Q: What does HSE06 hybrid DFT give for Cu2RuY4Zn (R-3m)?
A: The density of states within about 0.4 eV of the Fermi energy is 0.543 states/eV per atom.

Task: estimate the SevenNet-0 (machine-learned potential) result for Ti2Ag5 (I4/mmm).
Answer: formation energy per atom -0.1 eV per atom